Calculated properties

crystal & space group & case & method & remark & result \\
\hline
tetragonal AuAgIn & P4/nmm & - & WC & - & calculated band gap 0.0 eV \\
monoclinic ordered PbSe$_{0.75}$S$_{0.25}$ & Cm & - & DFT-HSE06 & - & calculated band gap 1.4 eV \\
CsKLi2Se2 & P4mm & - & DFT-r2SCAN & - & lattice constant a 4.562 Å; lattice constant c 7.936 Å; density 3.456 g/cm³; mean distance to the nearest neighbour 2.905 Å \\
YNi2GeSb & I4mm & - & DFT-PBEsol & - & density of states within about 0.2 eV of the Fermi level 0.467 states/eV per atom \\
monoclinic Sr$_{6}$Ag$_{3}$AlSn$_{2}$ & C2 & [001] axis strained uniaxially by +2% & DFT-HSE06 & - & volume 34 Å³ per atom \\
trigonal NaGaPH & P3m1 & - & PBEsol on HSE06 bands + SOC & doubtful & hole mobility at 300 K (along c) 0.951 cm²/(V s) \\
Ba3CaMg2 & P4/mmm & - & HISS & - & density of states within about 0.4 eV of the Fermi level 0.941 states/eV per atom \\
orthorhombic InAlAsBi & P222$_{1}$ & - & PET-MAD-S 1.6 (machine-learned potential) & without LO-TO splitting & highest zone-center phonon frequency 324 cm⁻¹ \\